DFT results

Formula & Case & Functional & Remark & Lower bound of log10 of the oxidized-Cu-to-SiO$_2$ uptake-rate ratio at 150 °C & Lower bound of log10 of the oxidized-Cu-to-SiO$_2$ uptake-rate ratio at 250 °C & Lower bound of log10 of the oxidized-Cu-to-SiO$_2$ uptake-rate ratio at 350 °C & Upper limit of lg(R_Cu,ox/R_SiO$_2$) at T = 150 °C & Upper limit of lg(R_Cu,ox/R_SiO$_2$) at T = 250 °C & Upper limit of lg(R_Cu,ox/R_SiO$_2$) at T = 350 °C \\
\hline
Cu$_2$O(100) model of Cu native oxide with 5.6 bridging OH nm⁻² compared with amorphous SiO$_2$ with 4.1 OH nm⁻² & initial uptake of (1,3-cyclohexadiene)(p-cymene)ruthenium with no inhibitor, p$_{precursor}$ = 10 Pa & transition-state theory on rev-vdW-DF2//r²SCAN+rVV10 (no better than guessing on published processes) & this method missed its lab check on sticking probabilities; first steps on ideal surfaces, not a film's selectivity; one patch of a glass that a learned potential made; the limits are for a further step that takes 1 s or no time; the slab has a lower form; this approach missed its lab check on selectivity; uptake on SiO2 may be too low; uptake on oxidised Cu is rough & -8.2 & -6.4 & -5.2 & -1.5 & 1.5 & 2.8 \\